Compound; System; Method; Remark; Result
4H-SiC:In (P63mc, [In] = 3.0×10²¹ cm⁻³, 6.25% of Si sites); periodically repeated neutral dopants, h site coordinated by 4 C, r2SCAN lattice constants of the pristine host, site symmetry 3m, no SOC; r²SCAN; "not checked against measurements; another form is close in energy, and other methods may prefer it; its carriers are neither clearly free nor bound"; "energy shift of the lowest minority-spin split CBM level relative to the undoped host -0.044 eV; spectral weight of the lowest minority-spin CBM-derived level 22 %; ΔE on doping, 2nd-lowest split CBM level (minority spin) 0.128 eV; spectral weight of the second-lowest minority-spin level derived from the conduction-band edge 31 %; shift on doping of the third-lowest level into which the conduction band edge splits (minority spin) 0.427 eV; spectral weight of the third-lowest level into which the conduction band edge splits (minority spin) 29 %"
amorphous In-Ga-Zn oxide (In:Ga:Zn = 3:1:2); "In atom (neighbours O at 2.08, 2.10, 2.20, 2.21, 2.26 and 2.38 Å; nearest metal Zn at 3.11 Å; 2.81 Å from the defect) at interstitial H (charge +1; as a hydroxyl; nearest metals Ga at 2.4 Å, In at 2.6 Å, In at 2.6 Å, Zn at 2.7 Å and In at 2.8 Å)"; r2SCAN ΔSCF; "not checked against measurements; a learned potential made the glass; without the cell's charged background, about 0.2 eV higher per unit of positive charge"; In 3d core-level shift (CLS) from the mean In binding energy in the pristine film 0.13 eV
(30-34) twin boundary in WC-type WC; -; LAK + Landauer transport; "the same calculation in r2SCAN missed its lab check on pure metals' clean boundaries; a lower structure may exist"; "AR 8.11 fΩ m²; mean electron reflectivity 62.9 %; areal Landauer conductance 0.07755 ×10¹⁵ S/m²"
[Cu(C₅H₇NO₄)(H₂O)₃](aq); "square pyramidal, doublet, ligand bound by 1 amine N and 1 carboxyl O; ligand, in any protonation state: L-glutamate"; B3LYP-D4/C-PCM with no outer waters; -; "Cu–O(carboxyl) distance 1.963 Å; Cu–N(amine) distance 2.004 Å; shortest copper–water bond length 2.041 Å; maximum Cu–O(water) bond length 2.221 Å"
reaction LaS(g) → La(g) + S(g); -; CCSD(T)//ωB97X-D3(BJ); "not checked against measurements; includes a large, rough spin-orbit shift; spin-contaminated; an atom's spin-orbit lowering may be too small"; dissociation energy at 0 K 5.70 eV
CH(ads) → C(ads) + H(ads) over Si-terminated Mo₃Si (110); -; harmonic transition-state theory on rev-vdW-DF2; this method missed its lab check on barriers; "log10 of the forward rate constant in s⁻¹ at 200 °C 0.4; log10 of the forward rate constant in s⁻¹ at 300 °C 2.7; log10 of the forward rate constant in s⁻¹ at 400 °C 4.2; 300 °C reverse rate constant per site at unit coverages, log10(k/s⁻¹) 11.2"
bare Al(111) slab; "surface Al atom (bonded to 7 Al, and to Cl of the adsorbate; 0.3 Å above the adsorbate-free surface's top heavy atom) beside the adsorbed product of the step MoO2Cl2 → MoOCl2* + O*, adsorbed at a surface density of 0.91 × 10¹⁴ per cm²"; r2SCAN ΔSCF on r2SCAN+rVV10 geometries; "its lab check passed, but had no case like this; the product may have lower forms"; "binding energy Eb of the aluminum 2p3/2 level with respect to the Fermi energy after calibration to one experimental line 73.11 eV; XPS chemical shift of Al 2p3/2 from the substrate component 0.45 eV; initial-state Al 2p3/2 chemical shift referenced to the substrate signal 0.50 eV; final-state contribution to the Al 2p3/2 core-level shift relative to the substrate peak -0.05 eV"
(001)-oriented TiO₂/GeO₂ superlattice in the rutile structure; (m, n) = (7, 1) cation layers, stress σ = 0, space group C2/m; HSE06 on r2SCAN+rVV10 geometries; not checked against measurements; calculated E_gap 3.40 eV